Calculated properties

- Hf6ZrTiN2 (P4/mmm): r2SCAN+D3(BJ) cell volume per atom 17.7 Å³ per atom